Within MACE-MPA-0 (machine-learned potential), Ga$_2$In$_5$CdAs$_6$Sb$_2$ in Cm, monoclinic (intermediate defect pair) is found to have an interaction energy of the pair (negative for attraction) of 0.027 eV.

ErV$_{8}$B$_{6}$ in #6 (far configuration) was studied in DFT-PBEsol (remark: doubtful), where its interaction energy of the pair (negative for attraction) equals -0.835 eV.

In$_3$Si$_3$PTe$_8$ in P1, triclinic (dopants on nearby sites) was studied in r2SCAN+D3(BJ)-ATM (remark: doubtful: it includes the strain energy of another functional's geometry), where its interaction energy of the pair (negative for attraction) equals 0.058 eV.

Ga$_6$Zn$_3$Au$_5$Ag in P31m, trigonal (intermediate defect pair) was studied in DFT (r2SCAN) (remark: doubtful: the cell, or its vacuum, may be too small for this result), where its interaction energy of the pair (negative for attraction) equals -0.019 eV.

Within DFT (r2SCAN), W$_9$Nb$_3$S$_{16}$Cl$_2$Te$_6$ in Cm, monoclinic (large pair separation) (remark: doubtful: it includes the strain energy of another functional's geometry) is found to have an interaction energy of the pair (negative for attraction) of -1.167 eV.

Ti$_3$Hf$_3$TeS$_5$Se$_6$ in P31m, trigonal (intermediate defect pair) was studied in mBEEF (remark: doubtful: it includes the strain energy of another functional's geometry), where its interaction energy of the pair (negative for attraction) equals -0.492 eV.

Within DFT-PBEsol, LuIn$_{8}$As$_{9}$ in #160 (far configuration) is found to have an interaction energy of the pair (negative for attraction) of -0.045 eV.

Nb$_{16}$Hf$_2$C$_{15}$ in P1, triclinic (large pair separation) was studied in DFT-PBEsol (remark: doubtful: the reference from which the result counts may be unsound), where its interaction energy of the pair (negative for attraction) equals 0.124 eV.

Within PET-OMAD-S+D3(BJ) (machine-learned potential), Bi$_8$Se$_5$Cl in R3m, rhombohedral (intermediate defect pair) is found to have an interaction energy of the pair (negative for attraction) of 0.413 eV.

Zr$_3$Hf$_9$N$_5$F in P1, triclinic (large pair separation) was studied in HISS (remark: doubtful: it includes the strain energy of another functional's geometry), where its interaction energy of the pair (negative for attraction) equals -0.067 eV.

Within MACE-MPA-0 (machine-learned potential), Co$_6$Ir$_5$NiW$_4$ in Pmm2, orthorhombic (intermediate defect pair) is found to have an interaction energy of the pair (negative for attraction) of -0.009 eV.

Within MACE-MPA-0 (machine-learned potential), V$_7$ZrC$_4$S$_4$ in Cmc2$_1$, orthorhombic (large pair separation) is found to have an interaction energy of the pair (negative for attraction) of -0.145 eV.

Na3Ag3Mn3Te5S in P3 (far pair) was studied in r2SCAN+rVV10 (remark: not the ground state; doubtful: it includes the strain energy of another functional's geometry), where its interaction energy of the pair (negative for attraction) equals -0.035 eV.

Na$_8$SbSe$_7$ in Cm, monoclinic (intermediate defect pair) was studied in hybrid DFT (HSE06) (remark: doubtful: it includes the strain energy of another functional's geometry), where its interaction energy of the pair (negative for attraction) equals -0.977 eV.

Within DFT-PBEsol, Zr$_3$Rb$_6$S$_2$F$_{16}$ in P1, triclinic (intermediate defect pair) is found to have an interaction energy of the pair (negative for attraction) of -3.297 eV.

Within WC, Ba7LaBi2Se4 in P1 (far pair) (remark: doubtful: it includes the strain energy of another functional's geometry) is found to have an interaction energy of the pair (negative for attraction) of -0.045 eV.

Within DFT (r2SCAN), Pd$_{11}$SiIn$_4$ in Immm, orthorhombic (intermediate defect pair) (remark: doubtful) is found to have an interaction energy of the pair (negative for attraction) of -0.625 eV.

Within DFT (LDA), a two-dimensional crystal of Ge$_9$S$_9$AsSe$_8$ (large pair separation) (remark: doubtful: it includes the strain energy of another functional's geometry) is found to have an interaction energy of the pair (negative for attraction) of -0.859 eV.

W$_7$Mo$_2$Nb$_{12}$Hf$_7$C$_{21}$ in P1, triclinic (intermediate defect pair) was studied in DFT (r2SCAN) (remark: doubtful: the cells may differ in a second way, such as a distortion that only some of them made, so their differences needn't come from the stated change), where its interaction energy of the pair (negative for attraction) equals 0.944 eV.

Within hybrid DFT (HSE06), RuSi$_7$Ge$_8$ in Cm, monoclinic (dopants on nearby sites) (remark: doubtful: it includes the strain energy of another functional's geometry) is found to have an interaction energy of the pair (negative for attraction) of 0.259 eV.

Sn$_6$Ti$_3$S$_6$P$_2$Se$_{10}$ in Cm, monoclinic (large pair separation) was studied in HSE06+D3(BJ) (remark: doubtful: it includes the strain energy of another functional's geometry), where its interaction energy of the pair (negative for attraction) equals -0.835 eV.

Zn$_8$BS$_9$ in Cm, monoclinic (intermediate defect pair) was studied in hybrid DFT (HSE06) (remark: doubtful: it includes the strain energy of another functional's geometry), where its interaction energy of the pair (negative for attraction) equals -0.301 eV.

Within LC-ωPBE, Cs6Na3Ir3O2Cl16 in P1 (middle pair) (remark: doubtful: it includes the strain energy of another functional's geometry) is found to have an interaction energy of the pair (negative for attraction) of -0.017 eV.

Nb$_7$B$_6$S in C2, monoclinic (intermediate defect pair) was studied in hybrid DFT (HSE06) (remark: doubtful: it includes the strain energy of another functional's geometry), where its interaction energy of the pair (negative for attraction) equals 0.361 eV.